First-principles data

Formula; Symmetry; Functional; Net moment [μB/atom]
(SF3)(SOF2)(SO3F); P1; r²SCAN; 0.00
zavaritskite (BiOF); -; r2SCAN+D4; 0.00